DFT results

[r²SCAN] HoRh3B2 [P6/mmm]: modulus of elasticity in shear = 115 GPa, E = 295 GPa, Poisson's ratio ν = 0.29, density = 10.6 g/cm³, bulk modulus B = 229 GPa, universal anisotropic index = 0.24
[r²SCAN] Ta2Si2O8(SO4) [Cc]: modulus of elasticity in shear = 40.9 GPa, E = 105 GPa, Poisson's ratio ν = 0.28, density = 4.26 g/cm³, bulk modulus B = 60.2 GPa, universal anisotropic index = 2.3
[r²SCAN] ZnS [P3m1]: modulus of elasticity in shear = 35.6 GPa, E = 92.9 GPa, Poisson's ratio ν = 0.30, density = 4.13 g/cm³, bulk modulus B = 78.4 GPa, universal anisotropic index = 0.17; vs lab value: ZnS (F-43m): Young's modulus 73.8 GPa (multispectral grade, hot isostatically pressed); ZnS (cubic, F-43m): shear modulus 31.5 GPa; ZnS (hexagonal, P63mc): density 3980 kg/m³ (298 K); ZnS (phase not stated): Poisson's ratio 0.29 (FLIR grade), bulk modulus 77.1 GPa
[r2SCAN+rVV10] LaCoSn2Bi [P4/mmm]: modulus of elasticity in shear = 36.9 GPa, E = 95.0 GPa, Poisson's ratio ν = 0.29, density = 8.51 g/cm³, bulk modulus B = 72.9 GPa, universal anisotropic index = 0.42
[r²SCAN] Rh2Ir7 [P-31m]: modulus of elasticity in shear = 224 GPa, E = 556 GPa, Poisson's ratio ν = 0.24, density = 20.3 g/cm³, bulk modulus B = 358 GPa, universal anisotropic index = 0.19
[r²SCAN] La2ZrPd3Ge4 [P-4m2]: modulus of elasticity in shear = 37.4 GPa, E = 101 GPa, Poisson's ratio ν = 0.35, density = 7.93 g/cm³, bulk modulus B = 109 GPa, universal anisotropic index = 0.10
[r²SCAN] olivine-type MgAl2S4: modulus of elasticity in shear = 38.6 GPa, E = 98.0 GPa, Poisson's ratio ν = 0.27, density = 2.55 g/cm³, bulk modulus B = 70.4 GPa, universal anisotropic index = 0.33
[r2SCAN+rVV10] La4P3 [I-43d]: modulus of elasticity in shear = 37.3 GPa, E = 95.5 GPa, Poisson's ratio ν = 0.28, density = 5.94 g/cm³, bulk modulus B = 72.9 GPa, universal anisotropic index = 0.21